{"formula": "Al0.125In0.875P/In0.4375Al0.5625As0.8125P0.1875 interface on GaAs(001)", "xc": "HSE06+SOC", "CBO (In0.4375Al0.5625As0.8125P0.1875 − Al0.125In0.875P) [eV]": 0.240, "VBO (Al0.125In0.875P − In0.4375Al0.5625As0.8125P0.1875) [eV]": -0.165, "calculated band gap Eg of Al0.125In0.875P [eV]": 1.716, "calculated band gap Eg of In0.4375Al0.5625As0.8125P0.1875 [eV]": 1.791}